{"compound": "Heusler VCo2Sn", "method": "PW91", "electronic density of states near the Fermi level (within about 0.2 eV) [states/eV per atom]": 1.083, "Fermi-surface average of v_F [10⁵ m/s]": 1.505, "spin polarisation in the vicinity of the Fermi level [%]": 62.22, "maximum spin magnetic moment on a single atom [Bohr magnetons]": 1.028}
{"compound": "Ga5P2As2Sb", "space_group": "R3m", "system": "(11-20) surface, 4.1 Å film", "method": "MACE-MPA-0 (machine-learned potential)", "E_surf [J/m2]": 0.5}
{"compound": "monoclinic ZrO2", "space_group": "P21/c", "system": "(010) surface, 10.4 Å film", "method": "PBE0@PBE", "EA [eV]": 0.9, "experimental value": "ZrO2 (phase not stated): electron affinity = 2.5 eV"}
{"compound": "ordered Cd0.5Zn0.5Se", "space_group": "P-4m2", "system": "neutral missing Se atom, vs. pure elements, 32 atoms/cell", "method": "PBEsol", "formation energy [eV]": 2.7}
{"compound": "half-Heusler TiPtSn", "space_group": "F-43m", "system": "neutral Sn vacancy, 24-atom cell, from the pure elements", "method": "SCAN", "remark": "doubtful: it includes the strain energy of another functional's geometry", "formation energy [eV]": 5.0}
{"compound": "In4GaAlN6", "space_group": "P3m1", "method": "WC", "calculated widest band gap in the vicinity of the Fermi level [eV]": 0.243, "calculated electronic gap between occupied and empty levels [eV]": 0.243}
{"compound": "γ-sodium ferrite", "system": "neutral missing Fe atom, vs. pure elements, 32 atoms/cell", "method": "r2SCAN", "remark": "doubtful: it includes the strain energy of another functional's geometry", "formation energy [eV]": 6.7}
{"compound": "CdZnS2", "space_group": "R3m", "system": "(11-20) surface, 4.0 Å film", "method": "PBEsol", "calculated VBM–CBM gap [eV]": 2.4}